At the r²SCAN level, Pd$_{6}$SnSb [P4/mmm, tetragonal] shows a formation energy from the elements of -0.4 eV atom⁻¹. According to r²SCAN, YNi$_{2}$Ge$_{3}$ [I4/mmm, tetragonal] has a V/N of 16 Å³/atom. At the r2SCAN+rVV10 level, CdZr6N4 [Cmcm] shows an equilibrium crystal shape (ECS) elongation of 1.02, a degree of flatness of the equilibrium particle shape of 1.037, a percentage of total facet area from the dominant form in the equilibrium morphology of 38 %, a weighted surface energy γ̄ (Wulff shape) of 1.95 J/m², a formation energy of a 5 nm nanoparticle of -1.250 eV atom⁻¹ and a sphericity (Wulff construction) of 0.91. At the a hydrogen-like model (on r2SCAN's band mass) level, Ga on Zn's site in ZnIn2SnP4 [I-42m] (remark: a hydrogen-like estimate) shows an E$_{C}$ − E$_{D}$ (HSE06) of 0.01 eV and a deepest defect level from the nearest band edge (HSE06) of 0.01 eV. At the r²SCAN level, RuRh$_{4}$ [R$\bar{3}$m, rhombohedral] shows a theoretical density of 12.45 g/cm³, an energy relative to competing phases of 18 meV/atom, an energy of cohesion of 5.60 eV atom⁻¹ and a DOS at the Fermi level of 1.16 per eV per atom. At the r²SCAN level, CaBi4O8 [P-1] shows an ε$_{∞}$ (r2SCAN) of 5.88. At the r2SCAN+rVV10 level, the (211) zinc blende CdTe surface shows a surface energy σ of 0.5 J/m². According to r²SCAN, Sc3IrO [Cmcm] has a bulk modulus of 132 GPa. At the r²SCAN level, the (110) Sr$_{8}$Al$_{12}$O$_{24}$TeSe surface [P$\bar{4}$3m, cubic] shows an IP of 3.3 eV. At the r²SCAN level, the (010) surface of GdMg2Ir [Cmcm] shows an electron work function of 2.9 eV. According to rev-vdW-DF2, Pt$_{11}$ZrS$_{24}$ [R$\bar{3}$, rhombohedral] has a V/N of 19 Å³/atom. At the r²SCAN level, the (010) surface of MgTa2O6 [Pbcn] shows a surface energy σ of 1.3 J/m². At the r²SCAN level, chalcopyrite CdSiAs2 [I-42d] shows a computed E$_{g}$^dir of 1.06 eV. In the lab, it shows a band gap of 1.6 eV (chalcopyrite, 298 K). At the r²SCAN level, the (112) surface of Ag5Au4Zn2 [C2/m] shows an electron work function of 4.5 eV. At the r2SCAN+rVV10, against HSE06's band edges level, an Ag$_{Ba}$ center in Ba$_{4}$In$_{2}$Te$_{2}$Se$_{5}$ [P4/mbm, tetragonal] shows a deepest defect level measured from the nearest band edge of 0.68 eV, a donor level below the CBM of 1.99 eV and an Ag acceptor binding energy measured from the VBM of 0.68 eV. According to GGA-PBEsol, rock salt MgS has a computed band-gap energy of 2.7 eV.